DFT results

intermetallic Nb$_{2}$V$_{3}$Al (R$\bar{3}$m), +2.4% biaxial strain parallel to (11$\bar{2}$0) by DFT (r2SCAN) => lowest zone-center optical phonon frequency (negative if imaginary) 124.3 cm^-1
ordered Mg$_{0.8}$Zn$_{0.2}$O (I4/m) by DFT (PBEsol) => lowest zone-center optical phonon frequency (negative if imaginary) 192.5 cm^-1